1. short-circuited CoSi$_2$/o-Hf$_{0.5}$Zr$_{0.5}$O$_2$/CoSi$_2$ heterostructure (polar Pca2_1 phase, Si-terminated electrodes, all layers (001)-oriented), 8 cation planes thick, ordered alloy, fluorite-type CoSi2 strained to fit the film, abrupt single-domain model, polarization counted from cubic fluorite, with 1/2 H added for each outermost cation at its top interface: LDA on r²SCAN+rVV10 geometries (remark: not checked against measurements; the electrode is strained by up to 5.1%; such voltages were far off in lab checks, mostly with the wrong sign) built-in voltage (top electron barrier minus bottom, at zero displacement field) -0.27 V